crystal  space group  theory  remark  result
La3YSc4Sb4  I4mm  SevenNet-l3i5 (machine-learned potential)  -  G_VRH 23.29 GPa; aggregate Young's modulus Y (VRH) 62.03 GPa; highest Γ-point phonon frequency of the simulation cell 213.1 cm⁻¹; ΔE_mix vs. P4/nmm YScSb and P4/nmm LaScSb 8.986 meV/atom; isotropic Poisson ratio (VRH) 0.332; aggregate compressional wave velocity VP 4.009 km/s
AgY2  P4/mmm  PET-MAD-S 1.6 (machine-learned potential)  -  G_VRH 24.55 GPa; aggregate Young's modulus Y (VRH) 63.41 GPa; second-order elastic constant C11 78.05 GPa; second-order elastic constant C12 35.80 GPa; second-order elastic constant C13 38.32 GPa; second-order elastic constant C33 75.36 GPa
MoRh2Al  P4/mmm  PET-OMAD-S (machine-learned potential)  -  G_VRH 127.0 GPa; aggregate Young's modulus Y (VRH) 322.2 GPa; second-order elastic constant C11 417.0 GPa; second-order elastic constant C12 109.7 GPa; second-order elastic constant C13 175.7 GPa; second-order elastic constant C33 328.0 GPa
CaIr2Zr  P4/mmm  DFT-PBEsol  -  G_VRH 56.09 GPa; aggregate Young's modulus Y (VRH) 147.2 GPa; second-order elastic constant C11 201.7 GPa; second-order elastic constant C12 95.68 GPa; second-order elastic constant C13 101.1 GPa; second-order elastic constant C33 179.7 GPa
Ag2PdY3  P-3m1  PET-OMAD-S (machine-learned potential)  -  G_VRH 29.73 GPa; aggregate Young's modulus Y (VRH) 79.16 GPa; second-order elastic constant C11 120.6 GPa; second-order elastic constant C12 61.66 GPa; second-order elastic constant C13 53.17 GPa; second-order elastic constant C33 127.2 GPa
Rb2Li2MgZnSe4  C222  DFT-PBEsol  -  G_VRH 15.63 GPa; aggregate Young's modulus Y (VRH) 39.03 GPa; highest Γ-point phonon frequency of the simulation cell 419.7 cm⁻¹; ΔE_mix vs. I-4m2 RbLiZnSe2 and I-4m2 RbLiMgSe2 3.202 meV/atom; isotropic Poisson ratio (VRH) 0.249; aggregate compressional wave velocity VP 3.421 km/s
GeHfO4  Pmmm  PET-OMAD-S (machine-learned potential)  -  G_VRH 72.03 GPa; aggregate Young's modulus Y (VRH) 193.9 GPa; isotropic Poisson ratio (VRH) 0.346; aggregate compressional wave velocity VP 6.223 km/s; transverse sound velocity vt of the polycrystalline aggregate 3.019 km/s; θD from elastic constants 453.7 K
BaCaZn2Sn2  P-3m1  PET-OMat-S (machine-learned potential)  doubtful: it relaxed to a cell whose proportions differ from the given one's by over 8%  G_VRH 23.47 GPa; aggregate Young's modulus Y (VRH) 57.78 GPa; second-order elastic constant C11 87.28 GPa; second-order elastic constant C12 18.12 GPa; second-order elastic constant C13 26.89 GPa; second-order elastic constant C33 34.03 GPa